Simulation summary

hexagonal La2O3 (space group P-3m1), C on La's site, net spin 2 μB at charge +3 and 1 μB at charge +2 by DD-r2SCAN (remark: the same atoms are lower as another defect; such values missed their lab check) => spectral width of the emission at T = 0 K (e⁻ capture, initial q = +3) 0.48 eV
β-Si$_{3}$N$_{4}$, Ge atom occupying a Si lattice site complexed with a Ge atom occupying a Si lattice site, total spin moment of 1 μB in the -1 charge state and 0 μB in the -2 charge state, with a metastable structure in the -2 charge state by hybrid DFT (HSE06) (remark: one charge is never the lowest (negative U); such energies were too low in their lab check) => Franck-Condon photoionization energy for electron release from charge -2 2.25 eV, vertical emission energy for radiative capture of a hole by the defect in charge state -2 3.52 eV
reaction Ir(PF3)* → Ir* + PF3* on Si-terminated IrSi(011) (axes b < a < c) precovered with 10.2 P per nm², lateral cell area: 1.57 nm² by rev-vdW-DF2 (remark: this method missed its lab check on clean surfaces' barriers; the surface itself rearranges; the layer rearranges into a higher form than its reference, and a lower one may exist; an adsorbed state may be short-lived) => reverse activation barrier from the separately adsorbed products 0.39 eV
hydroxylated anatase TiO$_{2}$(001) at a terminal OH coverage of 4.7 nm⁻², C atom (bonded to 3 H and N; one of 2 alike) of intact adsorbed HNMe2, adsorption density 0.78 nm⁻² by r2SCAN ΔSCF on r2SCAN+rVV10 geometries (remark: the real surface's full reconstruction is left out; at best metastable, as a reacted form is lower) => C 1s core-level binding energy (CLBE, from the surface's pre-adsorption vacuum level, aligned to one measured peak) 291.22 eV
HfZrO$_{4}$ (space group #7), C atom occupying an O lattice site complexed with a F atom occupying an O lattice site, polar orthorhombic phase, Hf and Zr in alternate (001) planes, charge -2, spin 1/2, on the O site with 1 Hf and 2 Zr at a mean 2.11 Å and the O site with 2 Hf and 2 Zr at a mean 2.19 Å, about C1 symmetry, nucleus: Zr with 7 O at 2.08 to 2.22 Å, 3.31 Å from the atom with the most spin by DD-PBE0 on HSE06 geometries (remark: not checked against measurements) => quadrupole interaction constant eQV_zz/h for zirconium-91 14.0 MHz
amorphous In-Zn oxide (In:Zn = 2:1), In atom (neighbours O at 2.07, 2.07, 2.12 and 2.17 Å; H at 1.88 Å; nearest metal In at 3.14 Å; 1.88 Å from the defect) at an O vacancy holding one H (charge +1; as H on metal; the missing O was bonded to 3 In; nearest metals In at 2.1 Å, In at 2.2 Å, In at 2.5 Å, Zn at 3.1 Å and Zn at 3.1 Å) by DFT (r2SCAN) (remark: such values missed their lab check, which had only other elements; a learned potential made the glass) => ¹¹⁵In quadrupolar coupling constant C_Q 166 MHz, η$_{Q}$ 0.17
non-crystalline In–Ga–Zn oxide with [In]:[Ga]:[Zn] = 5:1:3, Ga atom (bonded to 4 O; 3.08 Å from the defect) at an O vacancy holding one H (charge -1; as H on metal; the missing O was bonded to 4 In; nearest metals In at 1.8 Å, In at 1.9 Å, In at 2.1 Å, In at 2.8 Å and Ga at 3.7 Å) by LAK on r2SCAN geometries (remark: such values missed their lab check; a learned potential made the glass; it may ionize in a larger cell; metals trap two of the electrons, and in HSE06 such forms are almost never as stable as charge +1) => ⁷¹Ga quadrupolar coupling constant C_Q -16.6 MHz
luzonite Ga$_{3}$AlAs$_{4}$ (space group #215), C atom occupying a Ga lattice site, chemically ordered alloy, elemental reservoirs (Δμ$_{i}$ = 0 for all species) by rev-vdW-DF2 with HSE06 band edges (remark: not checked against measurements) => formation energy for E$_{F}$ in the middle of the band gap 4.28 eV, ground-state defect charge for E$_{F}$ − E$_{V}$ = E$_{g}$/2 1 e
O$_{2}$ adsorbate on pristine zb ZnS(110), no passivation, non-dissociative adsorption, θ = 0.82 nm⁻² by r2SCAN+rVV10 => adsorbate net charge from Bader analysis -0.02 e, vacuum energy level shift on adsorption -0.12 eV, absolute net spin population of the adsorbate from Hirshfeld analysis 1.95 Bohr magnetons
amorphous In-Ga oxide (In:Ga = 2:1), In atom (bonded to 5 O; to 6 O without the defect; 2.43 Å from the defect) at an O vacancy holding one H (charge -1; as H on metal; the missing O was bonded to 4 In; nearest metals In at 2.0 Å, In at 2.2 Å, In at 2.4 Å, In at 2.6 Å and Ga at 3.4 Å) by HSE06 on r2SCAN geometries (remark: such values missed their lab check, which had only other elements; a learned potential made the glass; it may ionize in a larger cell; metals trap two of the electrons, and in HSE06 such forms are almost never as stable as charge +1; includes a lasting rearrangement of the glass) => ¹¹⁵In quadrupolar coupling constant C_Q 117 MHz
amorphous TaB$_{2}$ with one added Ga atom, largest-void insertion with ionic relaxation, mean of the per-site values by PBEsol on r2SCAN geometries (remark: the same calculation in r2SCAN missed its lab check; a learned potential made the glass; other atoms move most in some hops; single hops understate the barrier to diffusion) => lowest hopping barrier (single jump) 2.53 eV
IrAl (space group #221), Mg atom occupying an Al lattice site by RPBE on r2SCAN geometries (remark: not checked against measurements) => defect formation energy of dissolved Mg, chemical potentials fixed by bulk Mg and bulk Al 0.32 eV